HfGe (space group P-3m1), As dopant on a Ge site, As doping level: 25% by DFT (LDA) => D(E) averaged from about 0.4 eV below to about 0.4 eV above E_F 0.728 states/eV per atom
Ga3Al3As5P (space group Cm) by AM05 (remark: doubtful: it includes the strain energy of another functional's geometry) => formation energy per atom -0.39 eV/atom
ReTcO6 (space group P4/mmm) by DFT (PBEsol) => a 5.296 angstrom, lattice parameter c 3.745 angstrom
ScGaN2 (space group C2/m) by DFT (PBE) => volume 10.7 A^3/atom